r2SCAN meta-GGA predicts that orthorhombic BaCu2Si3 (Cmcm) has a mean atomic volume of 19.0 Å³ per atom.

r2SCAN meta-GGA predicts that triclinic Na3O11P3Th (P-1) has a second-order elastic constant C45 of 7.0 GPa, a second-order elastic constant C46 of 0.6 GPa and a second-order elastic constant C56 of 0.6 GPa.

r2SCAN meta-GGA predicts that Ti9NbZn2 (P4/mmm) has a dNN(Ti–Ti) of 2.82 Å, a shortest Ti–Zn distance of 2.84 Å and a shortest Ti–Nb distance of 2.86 Å.

r2SCAN+U shifted to the HSE06 gap predicts that monoclinic F5NiSr (C2/c) has a refractive index along the c axis at 589 nm of 1.51, a refractive index along the b axis at 589 nm of 1.56 and a refractive index at 589 nm normal to the bc plane of 1.61.

r2SCAN meta-GGA predicts that monoclinic Li2MnSe4U (P2/m) has a ΔE_hull of 17 meV/atom, a cohesive energy Ec of 4.11 eV atom⁻¹ and a density ρ of 5.87 g/cm³.

r2SCAN meta-GGA predicts that tetragonal Mg5Pd4Zn4 (I4/m) has a second-order elastic constant C16 of 3.3 GPa.

r2SCAN+rVV10 gives C8H10N8O2 (P21/c) a me* of 6.60 m_0.

r2SCAN+U gives triclinic F4Fe3O2 (P1) a Fe 3d PDOS per atom integrated over occupied states of 5.8, an iron 3d band centre (filled states only, valence band top at zero) of -5.81 eV, an O 2p PDOS per atom integrated over occupied states of 5.2, an oxygen 2p band centre (filled states only, valence band top at zero) of -3.54 eV, a F 2p PDOS per atom integrated over occupied states of 5.7 and a fluorine 2p band centre (filled states only, valence band top at zero) of -5.95 eV.

r2SCAN+U shifted to the HSE06 gap predicts that trigonal O8TlUV2 (P-3m1) has an E_onset (direct absorption, α = 1/μm) of 4.47 eV, a theoretical offset of the absorption onset above the band gap of 1.11 eV, an E_onset (direct absorption, α = 10/μm) of 4.63 eV, a direct absorption coefficient at 589 nm of 0.00 per μm and an ideal solar conversion efficiency of a 0.5 micron thick PV cell without phonon-assisted absorption of 0.0 %.

r2SCAN+rVV10 gives monoclinic Bi3Ca3Dy (Cc) a heat of formation of -1.10 eV atom⁻¹.

r2SCAN+U gives tetragonal CoO5RaSr2 (I4/mcm) a density ρ of 6.31 g/cm³ and a spin-orbit-corrected formation energy per atom of -2.413 eV atom⁻¹.

r2SCAN+U gives trigonal Cu2FeGaO4 (P-3m1) an in-plane (ab) hole effective mass of 3.5 m_0 and a hole effective mass along c of 9.9 m_0.

r2SCAN meta-GGA gives monoclinic Ag4Ba7Pd (Cm) (remark: metallic, and in good metals electrons carry most of the heat) a ratio of bulk to shear moduli (K/G) of 2.52, a longitudinal speed of sound of 2.39 km s⁻¹, a sound velocity vT (shear mode) of 1.22 km s⁻¹, an average sound velocity of 1.36 km s⁻¹, a ΘD of 116 K and a κph,min of 0.22 W m-1 K-1.

r2SCAN shifted to the HSE06 gap predicts that BaSrF4 (P4/mmm) has an E_onset (direct absorption, α = 1/μm) of 8.76 eV, a theoretical offset of the absorption onset above the band gap of 0.23 eV, an E_onset (direct absorption, α = 10/μm) of 9.83 eV, a direct absorption coefficient at 589 nm of 0.00 per μm and an ideal solar conversion efficiency of a 0.5 micron thick PV cell without phonon-assisted absorption of 0.0 %.

HSE06 hybrid DFT gives NaCuIn2Te4 (I-4) a theoretical minimum direct band gap of 1.32 eV, a theoretical band-gap energy (incl. SOC) of 1.07 eV and a theoretical direct gap Eg,dir with spin-orbit coupling included of 1.07 eV.

r2SCAN with spin–orbit coupling gives rhombohedral CdCl8Li3Tl3 (R-3m) a spin-orbit-induced spin splitting in the valence band of 0.00 meV, an α (VB spin splitting) of 0.00 eV Å, a CB spin splitting of 0.00 meV and a spin-splitting coefficient α for conduction electrons of 0.00 eV Å.

r2SCAN meta-GGA predicts that Ba2Y2O5 (P4/mmm) has a mean Bader effective charge QB of Ba of 1.54 e, a mean Bader effective charge QB of Y of 2.13 e and a mean Bader effective charge QB of O of -1.47 e.

r2SCAN meta-GGA gives monoclinic CuGa3Y3 (C2/m) a mean Bader effective charge QB of Y of 1.60 e, a mean Bader effective charge QB of Cu of -0.84 e and a mean Bader effective charge QB of Ga of -1.32 e.

r2SCAN meta-GGA gives hexagonal CaNb3Se6 (P63/mcm) a shear modulus μ of 37.0 GPa, a modulus of elasticity of 91.5 GPa, a lateral contraction ratio ν of 0.24, a density ρ of 5.55 g/cm³, a B of 55.2 GPa and a universal anisotropy of 0.57.

r2SCAN meta-GGA predicts that HfTiIr2 (Cmcm) has a heat of formation of -0.93 eV atom⁻¹.

r2SCAN meta-GGA gives monoclinic Eu2GeS4 (P21/m) a hydrostatic pressure coefficient of the energy gap of -55.6 meV/GPa, a theoretical derivative of the band gap with respect to ln V of 2.11 eV, a theoretical hydrostatic deformation potential of the lowest direct gap (dE/d ln V) of 1.90 eV, a relative change in magnetic moment per unit volumetric strain, (dM/M)/(dV/V) of 0.01 and a B of 37.9 GPa.

r2SCAN meta-GGA gives orthorhombic In3SnSr (Cmcm) a shortest In–Sn distance of 2.81 Å, a dNN(In–In) of 2.94 Å and a shortest Sr–In distance of 3.79 Å.

r2SCAN+rVV10 gives LiCeUSe4 (Imma) an electric field gradient Vzz at Li of -0.011 ×10²¹ V/m², an asymmetry parameter η of the Li EFG tensor of 0.47, an unsigned quadrupole coupling constant (QCC) of Li of 0.010 MHz and a highest Li NQR frequency of 0.005 MHz.

r2SCAN meta-GGA gives cubic AuN2Ni6Zn (Fm-3m) a volume-specific absorption cross-section σ_abs/V of a small sphere in H₂O (400–700 nm) of 16 μm²/μm³ and a volume-specific absorption cross-section σ_abs/V of a small sphere in H₂O (700–1350 nm) of 10 μm²/μm³.

r2SCAN+rVV10 gives C8H3ClN3OS4 (Pna21) a ρλ product along the least favorable axis of 399 ×10⁻¹⁶ Ω m² and a transport spin polarization Pt of 58 %.

r2SCAN meta-GGA gives orthorhombic InMn2Y6 (Immm) an In 5p PDOS per atom integrated over occupied states of 2.7 and a mean energy of the filled indium 5p states measured from the Fermi level of -1.63 eV.

r2SCAN meta-GGA gives tetragonal FeSi2V5 (P-4m2) an avg. Bader vol. (V) of 10.5 Å3, an avg. Bader vol. (Fe) of 13.2 Å3 and an avg. Bader vol. (Si) of 16.3 Å3.

r2SCAN meta-GGA gives Y3NiAl3Ge2 (P-62m) an unscreened Drude plasma energy of 3.20 eV, a minimum unscreened plasma energy over polarizations of 2.78 eV, a ħω of the lowest plasmon of 15.30 eV, an absorptance averaged over the solar spectrum in the opaque limit of 49 %, a visible light transmittance of a 10 nm film of 23 % and a hyperbolic spectral bandwidth Δ(ħω) of 0.00 eV.

r2SCAN meta-GGA gives tetragonal Pd15Sc4Sn (P4/mmm) a heat of formation of -0.79 eV atom⁻¹.

r2SCAN meta-GGA gives tetragonal Ni2SnTm2 (P4/mbm) a ρλ product along the least favorable axis of 19.8 ×10⁻¹⁶ Ω m².

r2SCAN+rVV10 shifted to the HSE06 gap gives orthorhombic AtLuTe (Pmmn) a theoretical offset of the absorption onset above the band gap of 0.89 eV, an E_onset (direct absorption, α = 10/μm) of 3.09 eV, a direct absorption coefficient at 589 nm of 0.0056 per μm and an ideal solar conversion efficiency of a 0.5 micron thick PV cell without phonon-assisted absorption of 5.1 %.

r2SCAN meta-GGA gives monoclinic Au2Ca8Pt (C2/m) a reflectivity for light of wavelength 450 nm of 62 %, a reflectivity for light of wavelength 550 nm of 66 %, a reflectivity for light of wavelength 633 nm of 67 % and a reflectivity for light of wavelength 650 nm of 67 %.